Calculated properties

Task: estimate the optB88-vdW//rev-vdW-DF2 result for AlH2(CH3) adsorbed on Al/Cu-terminated θ-CuAl2(101) (remark: the same calculation in rev-vdW-DF2 missed its lab check on binding energies).
Answer: adsorption free energy in the harmonic approximation at 200 °C and 10 Pa -0.28 eV, adsorption free energy in the harmonic approximation at 300 °C and 10 Pa -0.02 eV and adsorption free energy in the harmonic approximation at 400 °C and 10 Pa 0.24 eV

Task: estimate the TASK result for a Si dangling bond (backed by three C) with B in place of the Si near the interface of SiO2 on the polar faces of 4H-SiC (model 3) (interface 1 (SiO2 on the silicon face, (0001), of 4H-SiC), 0.7 Å into the 4H-SiC) (remark: one site in one model; one charge is only metastable; the same calculation in HSE06 missed its lab check).
Answer: -1/-2 trap level above the valence band edge of 4H-SiC 3.43 eV

Q: What does DD-PBE0 on HSE06 geometries give for a titanium atom occupying a zirconium lattice site adjacent to a hafnium atom occupying a zirconium lattice site in m-ZrO2 (charge -1, spin 1/2, about C1 symmetry, nucleus: O with 1 Ti at 2.03 Å and 2 Zr at 2.04 to 2.11 Å, 2.03 Å from the atom with the most spin)?
A: The a_iso(¹⁷O) is 4.36 MHz, the anisotropic ¹⁷O hyperfine coupling constant b (A∥ = a + 2b) is -1.77 MHz, the ¹⁷O quadrupole coupling constant is -1.13 MHz and the net spin within the atom's Voronoi cell is 0.013 electrons.

Q: What does PBEsol on r²SCAN+rVV10 geometries give for a short-circuited TiN(111)/Hf0.5Zr0.5O2(001)/TiN(111) capacitor with a polar Pca2_1 film and N-terminated electrodes (8 cation planes thick, ordered alloy, rock-salt TiN strained to fit the film, abrupt single-domain model, polarization counted from cubic fluorite, with 1/2 O added and 1/2 H added for each outermost cation at its top interface, polarized away from the top interface) (remark: not checked against measurements; an electrode reconstructed; an electrode reconstructed in the reference capacitor; includes any change in the interface's reconstruction)?
A: The ΔE_OH relative to the stoichiometric interface, O2 and H2 references at 0 K, uncorrected is -3.48 eV per OH added.

Task: estimate the HSE result for Si on Hf's site next to Ti on Hf's site in HfO2 [Pca21] (charge -3, spin 3/2, about C1 symmetry, nucleus: O with 3 Hf at 2.08 to 2.14 Å, 5.76 Å from the atom with the most spin) (remark: a state with opposed spins is lower; the ground state is unsure; the electron may be partly the host's own).
Answer: p-projected spin magnetization within the atom's PAW sphere 0.019 electrons

Task: estimate the DLPNO-CCSD(T)/CBS//B3LYP-D4 plus ωB97M-V/SMD solvation result for F⁻-assisted H2O2 oxidation of the Si–H bond in Si(SiH3)2(OH)-H in water (Si cluster model) (stepwise oxidation by 1 molar preassociated etchant with 3 added explicit waters) (remark: this method missed its lab check).
Answer: free energy of the pre-reaction complex with respect to the isolated reactants at 25 °C 15.3 kJ/mol, free energy of the adduct intermediate relative to the isolated reactants at 25 °C 48.0 kJ/mol, ΔG(TS2) vs. separated reactants (O–H formation, Si–H and O–O scission, H transfer, 25 °C) 87.3 kJ/mol and G(product complex) − G(separated reactants) at 25 °C -429.9 kJ/mol

Q: What does PBEsol on r²SCAN geometries give for substitutional silver on an zirconium site in a-ZrB2 (arithmetic mean over sites) (remark: not checked against measurements; a learned potential made the glass; some hops end in hardly any well; sites were chosen for an easy hop of the host's atom)?
A: The vacancy exchange barrier with a neighboring Zr vacancy is 0.44 eV.

Q: What does HSE06 on r²SCAN geometries give for Na_i at the 90° Shockley partial in Si [Fd-3m] (Burgers vector 1/6⟨112⟩, line along ⟨110⟩, glide plane (111), core structure: glide set, with the single-period reconstruction, one defect per 15.4 Å of line) (remark: the same calculation in r2SCAN missed its lab check; the clean core has a lower form, which was corrected for)?
A: The defect–dislocation binding energy at E_F = E_V + 0.1 eV, positive for attraction is 1.31 eV and the defect–dislocation binding energy at E_F = E_V + 0.98 eV, positive for attraction is 1.31 eV.